Simulation summary

Formula	Method	Remark	Result
Os in contact with Ga2AsP(110)	DFT (r2SCAN)	-	interface energy per unit area 1.75 J m⁻²
Ni2In3(0001) deposited on AgCl(111)	r2SCAN+rVV10	this method failed a lab check: work of separation	interface separation energy 1.24 J m⁻²